Simulation summary

We ran PBEsol ΔSCF on r2SCAN+rVV10 geometries on a surface Ru atom (bonded to 9 Ru, and to C of the adsorbate; 0.1 Å above the adsorbate-free surface's top heavy atom; one of 2 alike) beside reacted RuCpEt(CO)2 (split into C8H10ORu (on Ru) and CO (on Ru)) on bare Ru(0001) slab (θ = 0.99 nm⁻²) (remark: its lab check passed, but had no case like this; other products may be lower) and found that its BE(Ru 3d5/2) relative to the Fermi edge with single-line experimental calibration is 279.61 eV and its ΔE<sub>B</sub>(Ru 3d5/2) relative to the substrate line is -0.39 eV.